Calculated properties

Calculations on AlB₄Ta (#191) with r²SCAN yield a modulus of rigidity (G) of 186 GPa and a Young's modulus of 443 GPa.

With r²SCAN+rVV10, we obtain for SeTeTi (#11) a modulus of rigidity (G) of 20 GPa and a Young's modulus of 48 GPa.

Calculations on I₃La₃P (#214) with r²SCAN yield a modulus of rigidity (G) of 19 GPa and a Young's modulus of 49 GPa.

With r²SCAN+U+rVV10, we obtain for orthorhombic calcium titanate a modulus of rigidity (G) of 114 GPa and a Young's modulus of 286 GPa. In experiments on it, the shear modulus is 104 GPa (perovskite, isotropic aggregate).

Calculations on Nb2AlB6 (P6/mmm) with r²SCAN yield a modulus of rigidity (G) of 178 GPa and a Young's modulus of 436 GPa.

With GGA-PBEsol, we obtain for Pd₅Sr (#191) a modulus of rigidity (G) of 56 GPa and a Young's modulus of 148 GPa.

Calculations on Cs₂HfO₃ (#36) with r²SCAN yield a modulus of rigidity (G) of 8 GPa and a Young's modulus of 22 GPa.

Calculations on Rh2O3(II)-type alumina with r²SCAN yield a modulus of rigidity (G) of 164 GPa and a Young's modulus of 406 GPa. Experimentally, Al2O3 (phase not stated) has a shear modulus of 165 GPa (ceramic). Experimentally, Al2O3 (α (corundum), R-3c) has a Young's modulus of 386 GPa (ceramic, 99.9% pure).

With r²SCAN, we obtain for Al₄V₂Zr (#139) a modulus of rigidity (G) of 99 GPa and a Young's modulus of 233 GPa.

With r²SCAN, we obtain for As₃Ni₃Zr₂ (#62) a modulus of rigidity (G) of 72 GPa and a Young's modulus of 187 GPa.

With GGA-PBEsol, we obtain for N₃Zr₄ (#12) a modulus of rigidity (G) of 115 GPa and a Young's modulus of 291 GPa.

Calculations on CaCl₄Rb₂ (#139) with r²SCAN+rVV10 yield a modulus of rigidity (G) of 10 GPa and a Young's modulus of 26 GPa.

With r²SCAN+rVV10, we obtain for AsTe₃Zr₃ (#156) a modulus of rigidity (G) of 24 GPa and a Young's modulus of 62 GPa.

With r²SCAN, we obtain for GdMoO5 (P21/c) a modulus of rigidity (G) of 29 GPa and a Young's modulus of 77 GPa.

Calculations on AsSc₆Se₃ (#11) with r²SCAN yield a modulus of rigidity (G) of 37 GPa and a Young's modulus of 96 GPa.

Calculations on Al₂Fe₅Si (#139) with r²SCAN yield a modulus of rigidity (G) of 73 GPa and a Young's modulus of 188 GPa.

Calculations on SrCeO₃ (strontium cerate) (#148) with r²SCAN yield a modulus of rigidity (G) of 40 GPa and a Young's modulus of 105 GPa.

Calculations on LiNa₃O₅W (#2) with r²SCAN yield a modulus of rigidity (G) of 47 GPa and a Young's modulus of 114 GPa.

With r²SCAN, we obtain for In₉Ni₄Tb₁₁ (#65) a modulus of rigidity (G) of 38 GPa and a Young's modulus of 98 GPa.

With r²SCAN, we obtain for Cu₃Ir (#221) a modulus of rigidity (G) of 61 GPa and a Young's modulus of 166 GPa.

Calculations on AcHf₄N₆ (#63) with r²SCAN yield a modulus of rigidity (G) of 134 GPa and a Young's modulus of 333 GPa.

Calculations on Ca6AuIn2 (P42/mnm) with r²SCAN yield a modulus of rigidity (G) of 21 GPa and a Young's modulus of 52 GPa.

Calculations on FeSb₃C₈N₈H₂₀F₂₄ (#1) with r²SCAN+rVV10 yield a modulus of rigidity (G) of 10 GPa and a Young's modulus of 25 GPa.

Calculations on As₂Bi₂Se₃Y₂ (#164) with r²SCAN+D4 yield a modulus of rigidity (G) of 25 GPa and a Young's modulus of 61 GPa.

With r²SCAN, we obtain for CHf₃S₃ (#11) a modulus of rigidity (G) of 74 GPa and a Young's modulus of 178 GPa.

With r²SCAN, we obtain for KP₃Si₂ (#15) a modulus of rigidity (G) of 26 GPa and a Young's modulus of 66 GPa.

With r²SCAN+rVV10, we obtain for FeSiTa (#62) a modulus of rigidity (G) of 116 GPa and a Young's modulus of 292 GPa.

Calculations on CaMgO₇Si₂Sr (#4) with r²SCAN yield a modulus of rigidity (G) of 45 GPa and a Young's modulus of 116 GPa.

With r²SCAN, we obtain for Ba₂N₃P (#64) a modulus of rigidity (G) of 40 GPa and a Young's modulus of 105 GPa.

With r²SCAN, we obtain for Ga₃LaPd₂ (#191) a modulus of rigidity (G) of 51 GPa and a Young's modulus of 134 GPa.

With r²SCAN, we obtain for AgSCN (silver thiocyanate) (#160) a modulus of rigidity (G) of 5 GPa and a Young's modulus of 14 GPa.

With r²SCAN+U+rVV10, we obtain for orthorhombic CaO₃V (#62) a modulus of rigidity (G) of 101 GPa and a Young's modulus of 258 GPa.